Calculated properties

With DFT (PBE), we obtain for the (11-20) surface of MgSiN2 [P3m1] (4.7 Å film) an ionization potential of 5.11 eV.

With SCAN, we obtain for the (112̄0) face of AlAsGa₃P₃ [R3m, #160] (thickness t = 9.7 Å) an ionization potential of 5.52 eV.